Within HSE06, SiGe in Amm2 (+4.5% shear strain between [100] and [001]) is found to have a mean nearest-neighbour (NN) spacing of 2.380 angstrom, a smallest first-neighbour distance of silicon of 2.360 angstrom and a longest Si bond length in the first coordination shell of 2.431 angstrom.
Within vdW-DF2, AgCuZn2 in Pmmn is found to have an average volume per atom of 17 Å^3/atom.
Within r²SCAN, Ru₂Ni₂Sr₂SiGe₃ in C2 is found to have a ΔEf of -0.6 eV per atom.
Within GGA-PBEsol, Cd₂Mg₂TeS₃ in Cm (remark: doubtful) is found to have an ε(0) of 9.
SnAu₂GeBr₆ in R3̄ was studied in WC (remark: doubtful: it includes the strain energy of another functional's geometry), where its ΔEf equals -0.4 eV per atom.
NaLaSeS in C2/m was studied in mBEEF, where its excess enthalpy over a mechanical mixture of R3̄m NaLaSe₂ and R3̄m NaLaS₂ equals 6.898 meV per atom.
Within r2SCAN+SOC, TiW in Fd3̄m is found to have a DOS near EF (about ±0.2 eV) of 1.396 states/eV per atom.
Within TASK, Na7SbO6 in R3 is found to have a theoretical band gap Eg of 4.2 eV.
Within r²SCAN, ZnPt₃ in P4/mmm is found to have a ΔEf of -0.3 eV per atom.
In2AlGaP3As in Cm (+0.5% biaxial strain in the (010) plane) was studied in r²SCAN (remark: without LO-TO splitting), where its highest Γ-point phonon frequency equals 396 cm⁻¹.
cubic Laves phase Cr₂Ta (-2% uniaxial strain along [111]) was studied in r²SCAN, where its lowest ω_opt(Γ) (< 0 if imaginary) equals 154.5 cm⁻¹.
Within r²SCAN, MoCs₂OF₅ in I4mm is found to have an average volume per atom of 21 Å^3/atom.
Within LDA, IrAgCuGa in F-43m (on the lattice of IrPdCuGa) is found to have a theoretical band gap Eg of 0.0 eV.
CuAg₃La₂ in Cm was studied in PET-OMat-S (machine-learned potential), where its Hill-averaged shear modulus GH equals 14.25 GPa, its VRH Young's modulus equals 39.53 GPa, its Poisson's ratio νH in the Hill approximation equals 0.387, its vL (polycrystal) equals 3.149 km s⁻¹, its S-wave velocity of the polycrystalline material equals 1.350 km s⁻¹ and its Debye temperature (elastic) equals 158.5 K.
Within r2SCAN+rVV10, YSO in Cmce (on the lattice of LaSO) is found to have a theoretical Eg^dir of 2.169 eV.
WVC2 in Amm2 was studied in MS-PBEl (remark: doubtful: it includes the strain energy of another functional's geometry), where its ΔEf equals -0.1 eV per atom.
Within GGA-PBEsol, Cu₄TiAgPt₄ in Pmmm is found to have an incompressibility of 202 GPa.
Within HSE06, GaIn₂Cd₃As₃S₃ in Cm is found to have an effective mass of electrons of 0.08 m_0.
Within GGA-PBEsol, RhWTi₂ in P4/mmm is found to have a DOS near EF (about ±0.2 eV) of 0.652 states/eV per atom, a Fermi-surface average of vF of 3.778 10⁵ m/s, a Hill-averaged shear modulus GH of 80.46 GPa, a VRH Young's modulus of 214.1 GPa, a second-order elastic constant C11 of 296.2 GPa and a second-order elastic constant C12 of 193.2 GPa.
Within HSE06, Sn₂Al₂Se₃S in Fmm2 is found to have an average volume per atom of 26 Å^3/atom.
Within HSEsol, Sn₂AgTi₆ in P6̄2m is found to have a DOS near EF (about ±0.2 eV) of 0.656 states/eV per atom.
Within LDA, CrV in Pm3̄m is found to have a DOS near EF (about ±0.4 eV) of 0.949 states/eV per atom, a highest Γ-point phonon frequency of the simulation cell of 329.5 cm⁻¹ and a mixing energy relative to V and Cr in the Im3̄m structure of -93.40 meV per atom.
InAuTe₂ in I4̄2m was studied in LDA, where its effective mass of electrons equals 0.22 m_0.
CuIn in P6₃/mmc was studied in r2SCAN+SOC, where its average volume per atom equals 19 Å^3/atom.
Within GGA-PBEsol, MnMoWNb in Imm2 is found to have an average volume per atom of 15 Å^3/atom.
B2 BaTe was studied in HSE06, where its theoretical Eg^dir equals 1.716 eV.
Within PET-OMat-S (machine-learned potential), Cu₄AgLa in F4̄3m is found to have a Hill-averaged shear modulus GH of 23.26 GPa, a VRH Young's modulus of 64.13 GPa, a second-order elastic constant C11 of 119.0 GPa, a second-order elastic constant C12 of 72.44 GPa, a second-order elastic constant C44 of 23.24 GPa and a Poisson's ratio νH in the Hill approximation of 0.379.
Within HSE06, Hg₄CdSe₃Te₂ in Imm2 (+1.6% biaxial strain in the (001) plane) is found to have an average volume per atom of 32 Å^3/atom.
Within GGA-PBEsol, YLa₂Sc in I4̄m2 is found to have a second-order elastic constant C33 of 52.86 GPa, a second-order elastic constant C44 of 26.91 GPa, a direction-averaged ωp of 3.612 eV, an ωp (basal plane) of 3.720 eV, a c-axis Drude plasma frequency of 3.388 eV and a direction-averaged resistivity scaling figure of merit (ρ0λ) of 10.89 10⁻¹⁶ Ω m².
Ru₃Ni₃Zr₄Hf₂ in I4/mmm was studied in GGA-PBEsol, where its incompressibility equals 176 GPa.
Within HSEsol, Ga₃NPSb in P3m1 (at 2 GPa) is found to have a theoretical band gap Eg of 0.0 eV.
Within r2SCAN-L, PbBeSb₂ in I4̄2d (-1% biaxial strain in the (100) plane) is found to have an average volume per atom of 29 Å^3/atom.